{"compound": "a-InGaZnO4 (cooling rate 3 K/ps)", "system": "O atom (bonded to 2 Ga and 2 Zn; 3.27 Å from the defect) at an O vacancy holding one H (charge -1; as H on metal; the missing O was bonded to 2 In, 1 Ga and 1 Zn; nearest metals In at 1.3 Å, In at 2.1 Å, Ga at 2.3 Å, Zn at 2.7 Å and Ga at 3.4 Å)", "method": "HSE06 on r²SCAN geometries", "remark": "such values missed their lab check; a learned potential made the glass; metals trap two of the electrons, and in HSE06 such forms are almost never as stable as charge +1", "quadrupole coupling C_Q of ¹⁷O [MHz]": 2.75}